First-principles data

Formula; Symmetry; Functional; Mixing enthalpy with respect to P-42m AgIn5Se8 and P-42m AgAl5Se8 [meV per atom]
tetragonal Ag1 Al2 In3 Se8; P-4; WC; -3.379